Simulation summary

When Ga2Al3AsSb4 (space group Cm, monoclinic) is calculated with HSE, the minimum nearest-neighbour distance is 2.475 angstrom. We ran r²SCAN on HfTaNiSi2 (space group C2/m, monoclinic) and found that its minimum nearest-neighbour distance is 2.227 angstrom.